Calculated properties

zinc tin trioxide (ZnSnO3) in P2/c, monoclinic, -1% biaxial strain in the (001) plane; MACE-MPA-0+D3(BJ) (machine-learned potential); energy difference ΔE with respect to the unstrained lattice: 1.672 meV atom⁻¹; average of the two in-plane principal stresses (tension taken as positive): -2.390 GPa
Gd2O8SiW in I-4, tetragonal, at 2 GPa; DFT-PBEsol; dilatation ΔV/V: -1.233 %
NaLiB2O4 in I-4, -1.2% uniaxial strain along [110]; PET-OMat-S (machine-learned potential); average volume per atom: 8.1 Å³/atom
ordered Zn0.5Mg0.5O in P4/nmm, tetragonal; DFT-PBE (remark: doubtful); average volume per atom: 14.7 Å³/atom